Calculated properties

With DFT (PBE), we obtain for the (11-20) surface of ScAlN2 (space group R3m) (11.5 Å film) a surface energy γ of 1.33 J/m^2.
Calculations on the (100) facet of alpha-ZrSi (film thickness 14.0 Å) with DFT (PBEsol) (remark: doubtful: it includes the strain energy of another functional's geometry) yield a surface energy γ of 2.64 J/m^2.